monoclinic In₂NP (Cm, no. 8), Si_P defect (site 3 of 3), 1 in 9 by DFT (r2SCAN) => energy of substitution 2.01 eV
orthorhombic BaCaO₂ (barium calcium oxide) (Pnma, no. 62), Sc_Ba defect, 1 in 8 by DFT (r2SCAN) => energy of substitution 1.02 eV